PuH2Br6 (space group C2/c)
functional: r²SCAN+rVV10
mean Bader charge (Pu): 2.06 e
mean Bader charge (H): 0.18 e
mean Bader charge (Br): -0.40 e

NaFe2O3 (space group No. 11)
functional: r²SCAN+U
mean Bader charge (Na): 0.86 e
mean Bader charge (Fe): 1.64 e
mean Bader charge (O): -1.38 e

Sc2InGe2 (space group No. 127)
functional: r2SCAN
mean Bader charge (Sc): 1.48 e
mean Bader charge (In): -0.26 e
mean Bader charge (Ge): -1.35 e

Y4As3 (space group No. 166)
functional: r²SCAN+rVV10
mean Bader charge (Y): 1.45 e
mean Bader charge (As): -1.94 e

YIrSi (space group No. 62)
functional: r2SCAN
mean Bader charge (Y): 1.70 e
mean Bader charge (Ir): -1.78 e
mean Bader charge (Si): 0.08 e

Ba3Cu4As4 (space group C2/m)
functional: r2SCAN
mean Bader charge (Ba): 1.30 e
mean Bader charge (Cu): -0.02 e
mean Bader charge (As): -0.95 e

Mg5Ag4In (space group No. 123)
functional: r2SCAN
mean Bader charge (Mg): 1.54 e
mean Bader charge (Ag): -1.61 e
mean Bader charge (In): -1.26 e

Ti3V3Sb2 (space group No. 155)
functional: r2SCAN
mean Bader charge (Ti): 0.90 e
mean Bader charge (V): 0.17 e
mean Bader charge (Sb): -1.60 e

InSn2Se4 (space group No. 122)
functional: r²SCAN+rVV10
mean Bader charge (In): 1.15 e
mean Bader charge (Sn): 1.04 e
mean Bader charge (Se): -0.80 e

La2PdPtSn4 (space group No. 6)
functional: r2SCAN
mean Bader charge (La): 1.54 e
mean Bader charge (Pd): -1.05 e
mean Bader charge (Pt): -1.49 e
mean Bader charge (Sn): -0.13 e

Ca4PdO6 (space group No. 167)
functional: r2SCAN
mean Bader charge (Ca): 1.57 e
mean Bader charge (Pd): 1.34 e
mean Bader charge (O): -1.27 e

TlBr4 (space group C2/m)
functional: r²SCAN+rVV10
mean Bader charge (Tl): 1.15 e
mean Bader charge (Br): -0.29 e

MnFeRh4Ga2 (space group No. 123)
functional: r2SCAN
mean Bader charge (Mn): 0.86 e
mean Bader charge (Fe): 0.76 e
mean Bader charge (Rh): -0.68 e
mean Bader charge (Ga): 0.56 e

La6As5S (space group C2/m)
functional: r²SCAN+rVV10
mean Bader charge (La): 1.67 e
mean Bader charge (As): -1.71 e
mean Bader charge (S): -1.44 e

Gd2SnH2 (space group No. 139)
functional: r2SCAN
mean Bader charge (Gd): 1.48 e
mean Bader charge (Sn): -1.51 e
mean Bader charge (H): -0.72 e

Ti2C (space group Pnma)
functional: r2SCAN
mean Bader charge (Ti): 1.15 e
mean Bader charge (C): -2.31 e

CaSF (space group No. 64)
functional: r2SCAN
mean Bader charge (Ca): 1.61 e
mean Bader charge (S): -0.75 e
mean Bader charge (F): -0.86 e

BaPr2In2O7 (space group No. 136)
functional: r2SCAN
mean Bader charge (Ba): 1.57 e
mean Bader charge (Pr): 2.18 e
mean Bader charge (In): 1.93 e
mean Bader charge (O): -1.40 e

Sr2Au3SnGe4 (space group No. 115)
functional: r2SCAN
mean Bader charge (Sr): 1.45 e
mean Bader charge (Au): -0.93 e
mean Bader charge (Sn): 0.18 e
mean Bader charge (Ge): -0.07 e

PdSiTe3 (space group No. 12)
functional: r²SCAN+rVV10
mean Bader charge (Pd): -0.13 e
mean Bader charge (Si): 0.82 e
mean Bader charge (Te): -0.23 e

Ni2PdPtGe2 (space group P4mm)
functional: r2SCAN
mean Bader charge (Ni): -0.03 e
mean Bader charge (Pd): -0.14 e
mean Bader charge (Pt): -0.51 e
mean Bader charge (Ge): 0.36 e

K2NaMnF6 (space group No. 139)
functional: r²SCAN+U
mean Bader charge (K): 0.90 e
mean Bader charge (Na): 0.90 e
mean Bader charge (Mn): 2.03 e
mean Bader charge (F): -0.79 e

ilmenite-type sodium manganese trichloride
functional: r²SCAN+U
mean Bader charge (Na): 0.89 e
mean Bader charge (Mn): 1.47 e
mean Bader charge (Cl): -0.78 e

CrPd6Au5 (space group P2/m)
functional: r2SCAN
mean Bader charge (Cr): 1.05 e
mean Bader charge (Pd): -0.04 e
mean Bader charge (Au): -0.16 e

LiTl3O4 (space group I-42m)
functional: r2SCAN
mean Bader charge (Li): 0.90 e
mean Bader charge (Tl): 1.19 e
mean Bader charge (O): -1.12 e

C22H32F12N8P2Pd (space group No. 2)
functional: r²SCAN+rVV10
mean Bader charge (N): -1.33 e
mean Bader charge (H): 0.08 e
mean Bader charge (Pd): 0.51 e
mean Bader charge (C): 0.43 e
mean Bader charge (P): 4.00 e
mean Bader charge (F): -0.83 e

Ba7Sr5Mo4N16 (space group No. 4)
functional: r2SCAN
mean Bader charge (Ba): 1.42 e
mean Bader charge (Sr): 1.50 e
mean Bader charge (Mo): 2.06 e
mean Bader charge (N): -1.60 e

Y2CO (space group No. 15)
functional: r2SCAN
mean Bader charge (Y): 1.89 e
mean Bader charge (C): -2.26 e
mean Bader charge (O): -1.53 e

TiFe6Ga6 (space group No. 71)
functional: r2SCAN
mean Bader charge (Ti): 1.34 e
mean Bader charge (Fe): -0.06 e
mean Bader charge (Ga): -0.17 e

CaMgNp2O8 (space group No. 65)
functional: r²SCAN+U
mean Bader charge (Ca): 1.62 e
mean Bader charge (Mg): 1.78 e
mean Bader charge (Np): 2.85 e
mean Bader charge (O): -1.14 e

Sr3Rh4Ga4 (space group No. 217)
functional: r2SCAN
mean Bader charge (Sr): 1.36 e
mean Bader charge (Rh): -0.94 e
mean Bader charge (Ga): -0.08 e

CsNiVBr6 (space group No. 5)
functional: r²SCAN+U+rVV10
mean Bader charge (Cs): 0.88 e
mean Bader charge (Ni): 1.03 e
mean Bader charge (V): 1.64 e
mean Bader charge (Br): -0.59 e